intermetallic Cu₄Al (#198), substitutional Cd impurity at the Al site (CdAl), 1-in-8 replacement by r²SCAN => unit cell dimension a 6.279 Å, mean dopant–neighbour distance over the 12 closest atoms 2.625 Å, ΔV/V (per-atom volumes) 1.538 %
intermetallic IrRhZnSn, film with its surfaces parallel to the (110) planes, ~9 Å thick by GGA-PBEsol => unit cell dimension a 4.390 Å, unit-cell parameter b 6.208 Å, mean NN distance 2.625 Å, vertical distance between the top and bottom atoms 7.006 Å